4H-silicon carbide, nearest-neighbor H$_{\mathrm{i}}$–V$_{\mathrm{C}}$ pair, C site with quasi-cubic stacking, spin magnetic moments of 1 μB in the +2 charge state and 0 μB in the +1 charge state, with the +2 state in a metastable atomic configuration / HSE06 hybrid DFT (remark: one charge is never the lowest (negative U); such barriers missed their lab check, and real ones can be far lower) / Marcus barrier for electron capture in charge state +2 0.83 eV / E$_{b}$,p (classical, CC diagram, q = +1 before capture) 0.01 eV / nonradiative hole capture barrier in the Marcus approximation, charge state +1 before capture 0.01 eV
zinc-blende AlAs (space group F-43m), Al on As's site, net spin 3 μB at charge +1 and 2 μB at charge 0 / r2SCAN meta-GGA (remark: such barriers missed their lab check, and real ones can be far lower) / Marcus barrier for electron capture in charge state +1 0.95 eV / nonradiative hole capture barrier in the Marcus approximation, charge state 0 before capture 0.07 eV
β-gallium oxide (space group C2/m), Na$_{\mathrm{Ga}}$, 6-fold O-coordinated Ga site, mean distance 2.00 Å, total magnetic moment 1 μB for q = +1 and 0 μB for q = 0 / HISS (remark: the host also self-traps holes; such barriers missed their lab check, and real ones can be far lower) / nonradiative hole capture barrier in the Marcus approximation, charge state 0 before capture 0.00 eV
rutile TiO2 (space group P42/mnm), Re on Ti's site, net spin 2 μB at charge +1 and 3 μB at charge 0, in a metastable form at charge +1 / DD-r²SCAN (remark: the carrier changes its orbital on the way; depends on the cell's size; the host also self-traps holes; such barriers missed their lab check, and real ones can be far lower) / nonradiative hole capture barrier in the Marcus approximation, charge state 0 before capture 0.72 eV